First-principles data

| Crystal | Space group | Theory | Volume [Å³ per atom] |
|---|---|---|---|
| Ba2SrCaBi2Br2 | R3m, rhombohedral | PET-MAD-S 1.6 (machine-learned potential) | 41.1 |
| VMoPtNi | Pmmm | LDA | 13.0 |